DFT results

With r²SCAN, we obtain for an In atom (bonded to 6 O at 2.12 to 2.35 Å) in amorphous InGaZnO4 quenched at 270 K/ps (defect-free, melt-quenched sample 3) (remark: such values missed their lab check, which had only other elements; a learned potential made the glass; the sign means little, as η is near 1) a quadrupole coupling C_Q of ¹¹⁵In of 158 MHz and a field-gradient asymmetry η of 0.94.